First-principles data

1. Ge(100)-(2×1), with one H on each dimer atom, reaction Ge-H* + SiH3(NiPr2) → Ge-NiPr2* + SiH4 (ligand's swap with surface hydrogen), 1.28 nm² cell: r2SCAN+rVV10 bond distance of the new Ge-N bond in the product state 1.88 Å
2. non-crystalline InGaZnO4, reaction In-O + H2 → In-H + H-O of one molecule with one In-O bond, for one 2.19 Å bond chosen as representative, with 6 O around the In under attack and 4 In around the leaving O, at 108°, 112° and 139° to the bond: transition-state theory on r2SCAN+rVV10 (remark: not checked against measurements; a learned potential made the glass; other bonds change too; may be several orders of magnitude too high; the search is unsure in glasses with a metal; reducing the cations instead may be far more favourable; no tunnelling or back reaction) log₁₀ k (k in s⁻¹, from the reactant complex, 25 °C) -1.5, decadic logarithm of the rate in s⁻¹, normalised per bond, with the dissolved molecules in equilibrium with 1 bar of gas at 25 °C -20.8
3. bare Pt(111), surface Pt atom (bonded to 9 Pt, and to O of the adsorbate; level with the adsorbate-free surface's top heavy atom) beside intact adsorbed EtOH, coverage 0.94 per nm²: PBEsol ΔSCF on r2SCAN+rVV10 geometries Pt 4f7/2 binding energy (referenced to the Fermi level, calibrated to one measured line) 70.94 eV, binding energy offset of the platinum 4f7/2 photoemission peak from the substrate's own peak -0.13 eV
4. hydroxylated α-Al2O3(0001) (15.3 bridging OH/nm²), O atom (in C4H10AlO4; bonded to O and Al) of the adsorbed product of the step O-AlMe(OiPr)* + O3 → O-Al(OiPr)(OOOMe)* (earlier: AlMe2(OiPr) monomer binds at O-H and loses Me as CH4), adsorbed at an areal density of 0.73/nm²: r2SCAN ΔSCF on r2SCAN+rVV10 geometries (remark: not checked against measurements; the product may have lower forms) ΔBE(O 1s) vs. O bonded to O in O3(g) -5.46 eV, O 1s initial-state shift vs O bound to O in gaseous O3 -3.66 eV, screening contribution to the O 1s binding energy shift vs. O bonded to O in gaseous O3 -1.80 eV